Simulation summary

orthorhombic In2SeBr3Cl in Fmm2, no. 42 was studied in r²SCAN, where its highest zone-center phonon frequency of the computed cell equals 210.6 1/cm and its energy relative to the composition-weighted average of In2SeCl4 and In2SeBr4 in their I4/mmm forms equals 2.375 meV atom⁻¹.